cubic cadmium selenide (space group F-43m, No. 216) by RPBE → calculated smallest valence-to-conduction band gap at the same k-point 0.690 eV [experiment: band gap = 1.7 eV (zincblende, 300 K)]
MoS3TeZr (space group P3m1, No. 156) by PBE+D3(BJ) → formation enthalpy -0.96 eV per atom
FeMn4NiO8 (space group P1, No. 1) by r2SCAN → magnetic moment per atom 0.71 μB per atom
O10Ta3V (space group Pm, No. 6), under 3 GPa pressure by PBEsol+U → atomic volume 12.9 Å³ per atom